Calculated properties

## α-cristobalite SiO2(101) with 4.9 single silanols per nm², reaction O-H* + POCl3 → O-POCl2* + HCl (first ligand exchange), 1.63 nm² cell
transition-state theory on HSE06-D3(BJ)//r2SCAN+rVV10 with a CCSD(T) cluster correction results
remark: r2SCAN+rVV10 missed its lab check on barriers
log10 k for the surface reaction of the adsorbed reactant (k in s⁻¹, 300 °C): -3.3
log10 k for the surface reaction of the adsorbed reactant (k in s⁻¹, 400 °C): -1.1